DFT results

Q: What does HLE17 give for Ni4SnSiO8 (F-43m) (spins up-up-down-down)?
A: The highest spin magnetic moment among all atomic sites is 1.595 μB.

Q: What does r²SCAN+SOC give for Ti₅C₃P₂ (R3̄m)?
A: The formation energy from the elements is -1.15 eV atom⁻¹.

Q: What does PET-MAD-S 1.6 (machine-learned potential) give for LaRu2GeSi (I4mm)?
A: The bulk elastic modulus is 93 GPa.

Task: estimate the PBEsol+D3(BJ) result for rock-salt RbF (Fm-3m).
Answer: direction-averaged optical dielectric constant 2.183, static refractive index n(0) averaged over directions 1.478 and double refraction (n_e − n_o) 0.000
Experiment gives it an electronic permittivity of 1.93 and a refractive index of 1.389 (long-wavelength limit, n infinity).

Task: estimate the LDA result for NbMoSe₂Te₂ (P3m1).
Answer: near-Fermi-level density of states (DOS, window half-width ≈ 0.2 eV) 0.577 states/eV per atom

Q: What does PBEsol give for B₂PAs (P3m1) (biaxial ε_∥ = +1.2%, (0001) plane)?
A: The lattice parameter a is 3.311 Å, the cell length c is 5.417 Å, the mass per unit volume is 4.117 g/cm3, the mean NN distance is 1.999 Å, the smallest first-neighbour distance of boron is 1.969 Å and the longest center-to-vertex distance in the B coordination polyhedron is 2.092 Å.

Task: estimate the r2SCAN result for Ag₂ScO₄ (I4₁/a) (biaxial ε_∥ = -1%, (001) plane).
Answer: strain energy 2.242 meV per atom and average of the two in-plane principal stresses (tension taken as positive) -2.842 GPa

Task: estimate the PBEsol result for MnGe₂ (P4/mmm) (opposite spins on successive (001) layers).
Answer: mean atomic volume 14.4 Å³/atom